First-principles data

Formula & Space group & Case & Functional & Calculated bandgap [eV] \\
\hline
In$_3$LaSc$_2$ & P4/mmm & - & vdW-DF3-opt1 & 0.0 \\
Zn6S4SeTe & P3m1 & - & WC & 0.3 \\
CsH$_2$I & Pmmn & under biaxial strain of +1.6% in the (001) plane & WC & 4.3 \\
AlSb$_2$Tl & I-42d & same cell size and shape as AlTlBi$_2$ & HSE06 & 0.0 \\
AgAlF$_6$InTl & F-43m & - & HSE06 & 4.1 \\
AlN$_2$Y & P3m1 & under uniaxial strain of +1.5% in the [1-100] direction & GW (G0W0 from r²SCAN) & 2.8 \\
Cs2WO2S2 & C2/c & -2.25% biaxial strain in the (001) plane & r²SCAN-L & 2.8 \\
Zn3Se2Te & Imm2 & - & HSE06 & 2.0 \\
YSc2GaN4 & Pmmm & - & PBEsol & 0.5 \\
Hg$_3$SeTe$_3$Zn & R3m & - & HSEsol & 0.0 \\
BaCdGe & P6$_3$/mmc & - & PBEsol & 0.0 \\
SSe$_3$TaW & Pm & - & HISS+SOC & 0.0 \\
La2CdSi & Fm-3m & - & r²SCAN+D3(BJ) & 0.0 \\
AsRhSe & P2$_1$3 & - & DD-RSH-CAM+SOC & 1.3 \\
Ba$_2$In & I4/mcm & - & r2SCAN & 0.0 \\
I$_6$Pb$_2$V & C2/m & same cell size and shape as VSn$_2$I$_6$ & LC-ωPBE & 6.7 \\
Br$_6$HfHg & R-3 & same cell size and shape as HgHfCl$_6$ & r²SCAN0 & 3.5 \\
Cd$_3$Hg$_2$MgTe$_6$ & P3m1 & under uniaxial strain of +1.2% in the [1-100] direction & HSE06 & 0.8 \\
AsAuCsRb & Ama2 & - & PBEsol & 1.0 \\
CGe$_4$SiSn$_2$ & Fmm2 & under uniaxial strain of +2.4% in the [001] direction & HSE03 & 0.0 \\
Ba$_3$CaS$_4$ & P4/mmm & - & HSE06 & 3.1 \\
CrMo$_3$ & Immm & - & HISS & 0.0 \\
Mg$_2$Sc$_2$Zn & I4/mmm & - & HSE06 & 0.0 \\
Al$_3$As$_2$GaPSb & Pm & under biaxial strain of +1% in the (001) plane & optB86b-vdW & 0.2 \\